wolframite-type scandium tantalate, substitutional gallium impurity at the tantalum site, 1 out of 4; GGA-PBEsol; total spin moment m$_{s}$ of the cell: 2 μ_B; largest local magnetic moment (spin contribution): 0.459 μ_B
CaAs$_{2}$ (space group No. 62), substitutional germanium impurity at the arsenic site (7-fold site), 1 out of 16; r2SCAN meta-GGA (remark: doubtful); total spin moment m$_{s}$ of the cell: 0.481 μ_B; largest local magnetic moment (spin contribution): 0.074 μ_B
Mg2GeO4 (space group Fd-3m), Pd substituting for Ge, 1 in 8; DFT-LDA; total spin moment m$_{s}$ of the cell: 1.999 μ_B; largest local magnetic moment (spin contribution): 0.967 μ_B
half-Heusler NbIrGe (space group F-43m), neutral Ir-on-Ge antisite, 48-atom cell; GGA-PBEsol (remark: doubtful); total spin moment m$_{s}$ of the cell: 0.496 μ_B; largest local magnetic moment (spin contribution): 0.119 μ_B
Bi$_{3}$InO$_{6}$ (space group No. 148), substitutional zinc impurity at the indium site (site 2 of 2), 1 out of 4; GGA-PBEsol; total spin moment m$_{s}$ of the cell: 0.976 μ_B; largest local magnetic moment (spin contribution): 0.054 μ_B
chalcopyrite zinc tin arsenide, substitutional tantalum impurity at the tin site, 1 out of 8; WC; total spin moment m$_{s}$ of the cell: 0.926 μ_B; largest local magnetic moment (spin contribution): 0.594 μ_B
monoclinic indium germanate, substitutional niobium impurity at the indium site, 1 out of 6; r2SCAN meta-GGA (remark: doubtful: the moment doesn't fit the electron count, so bands are partly filled on this k-mesh); total spin moment m$_{s}$ of the cell: 1.142 μ_B; largest local magnetic moment (spin contribution): 0.493 μ_B
BaSrSi (space group No. 216), neutral barium-site vacancy, 24 atoms per supercell; WC (remark: doubtful: the moment doesn't fit the electron count, so bands are partly filled on this k-mesh); total spin moment m$_{s}$ of the cell: 0.639 μ_B; largest local magnetic moment (spin contribution): 0.019 μ_B
ScAgV2O7 (space group C2), Mo substituting for V, 1 in 6; WC; total spin moment m$_{s}$ of the cell: 1 μ_B; largest local magnetic moment (spin contribution): 0.573 μ_B
Cs$_{2}$As$_{3}$ (space group No. 69), neutral native arsenic interstitial, 30 atoms per supercell; r2SCAN meta-GGA; total spin moment m$_{s}$ of the cell: 1 μ_B; largest local magnetic moment (spin contribution): 0.141 μ_B
Ga$_{2}$AlN$_{3}$ (space group No. 9), substitutional manganese impurity at the aluminum site, 1 out of 6; GGA-PBEsol; total spin moment m$_{s}$ of the cell: 4 μ_B; largest local magnetic moment (spin contribution): 3.170 μ_B
ilmenite-type CuVO$_{3}$ (space group No. 148), substitutional gallium impurity at the copper site, 1 out of 8; r2SCAN meta-GGA; total spin moment m$_{s}$ of the cell: 2.001 μ_B; largest local magnetic moment (spin contribution): 0.703 μ_B
zinc-blende gallium arsenide (space group No. 216), substitutional sodium impurity at the gallium site, 1 out of 16; SOGGA11 (remark: doubtful: the moment doesn't fit the electron count, so bands are partly filled on this k-mesh); total spin moment m$_{s}$ of the cell: 0.889 μ_B; largest local magnetic moment (spin contribution): 0.059 μ_B
ScAlNb$_{2}$O$_{8}$ (space group No. 8), neutral niobium-site vacancy (5-fold site), 36 atoms per supercell; r2SCAN meta-GGA; total spin moment m$_{s}$ of the cell: 5 μ_B; largest local magnetic moment (spin contribution): 1.413 μ_B
CrAl (space group No. 62), neutral chromium-site vacancy (next to 8 Al and 6 Cr), 32 atoms per supercell; BLYP (remark: doubtful: the moment doesn't fit the electron count, so bands are partly filled on this k-mesh); total spin moment m$_{s}$ of the cell: 4.996 μ_B; largest local magnetic moment (spin contribution): 1.857 μ_B
HgZn$_{5}$Se$_{6}$ (space group No. 146), neutral mercury-on-selenium antisite (site 3 of 4), 24 atoms per supercell; DFT-LDA; total spin moment m$_{s}$ of the cell: 0.000 μ_B; largest local magnetic moment (spin contribution): 0.000 μ_B
AlSCl (space group No. 11), substitutional silicon impurity at the aluminum site, 1 out of 8; r2SCAN+D3(BJ); total spin moment m$_{s}$ of the cell: 1 μ_B; largest local magnetic moment (spin contribution): 0.231 μ_B
Ti$_{2}$GeO$_{6}$ (space group No. 15), substitutional gallium impurity at the germanium site, 1 out of 4; mBEEF; total spin moment m$_{s}$ of the cell: 1 μ_B; largest local magnetic moment (spin contribution): 0.182 μ_B
Sc$_{2}$ZnSnN$_{4}$ (space group No. 6), neutral nitrogen-site vacancy (next to 3 Sc and 1 Sn), 32 atoms per supercell; GGA-PBEsol (remark: doubtful: the moment doesn't fit the electron count, so bands are partly filled on this k-mesh); total spin moment m$_{s}$ of the cell: 0.824 μ_B; largest local magnetic moment (spin contribution): 0.052 μ_B
W2FeLiO8 (space group C2/c), neutral O-site vacancy (site 3 of 4), 48-atom cell; GGA-PBEsol (remark: not the ground state); total spin moment m$_{s}$ of the cell: 18 μ_B; largest local magnetic moment (spin contribution): 3.644 μ_B
LaMn2BSi2 (space group P4/mmm), Ga substituting for B, 1 in 4; DFT-LDA (remark: doubtful: the result may owe much to the strain of another method's geometry); total spin moment m$_{s}$ of the cell: 6.768 μ_B; largest local magnetic moment (spin contribution): 1.378 μ_B
IrCo$_{5}$ (space group No. 189), substitutional zinc impurity at the cobalt site (next to 9 Co and 3 Ir), 1 out of 30; r2SCAN meta-GGA (remark: doubtful); total spin moment m$_{s}$ of the cell: 56.13 μ_B
ordered Ga$_{0.875}$Al$_{0.125}$Se$_{0.875}$S$_{0.125}$ (space group No. 156), neutral gallium-on-selenium antisite (site 6 of 7), 48 atoms per supercell; BEEF-vdW (remark: doubtful: the moment doesn't fit the electron count, so bands are partly filled on this k-mesh); total spin moment m$_{s}$ of the cell: 0.613 μ_B; largest local magnetic moment (spin contribution): 0.085 μ_B
Sr$_{2}$TaN$_{3}$ (space group No. 15), substitutional selenium impurity at the nitrogen site (site 1 of 4), 1 out of 12; SCAN; total spin moment m$_{s}$ of the cell: 1 μ_B; largest local magnetic moment (spin contribution): 0.243 μ_B